Task: estimate the DFT-PBEsol result for half-Heusler BiPtEr.
Answer: calculated E$_{gap}$ 0.0 eV

Q: What does r²SCAN+rVV10 give for ZnHf$_{4}$O$_{2}$S (P-6m2, No. 187)?
A: The calculated E$_{gap}$ is 0.0 eV.

Task: estimate the WC result for CuZrMg$_{2}$ (P4/mmm, No. 123).
Answer: calculated E$_{gap}$ 0.0 eV

Task: estimate the DD-r²SCANH result for AuSrBaP (F-43m, No. 216).
Answer: calculated E$_{gap}$ 1.0 eV

Task: estimate the DFT-PBEsol result for Ga$_{4}$In$_{2}$NP$_{4}$As (P1, No. 1).
Answer: calculated E$_{gap}$ 0.2 eV

Q: What does TASK give for CdN$_{6}$ (C2, No. 5) (+2.4% uniaxial strain along [100])?
A: The calculated E$_{gap}$ is 3.3 eV.

Task: estimate the r²SCAN0 result for ordered Si$_{0.5}$Ge$_{0.5}$O$_{2}$ (Cc, No. 9).
Answer: calculated E$_{gap}$ 7.8 eV

Q: What does HSE12 give for Ru$_{7}$PdSi$_{4}$ (I-42m, No. 121)?
A: The calculated E$_{gap}$ is 0.0 eV.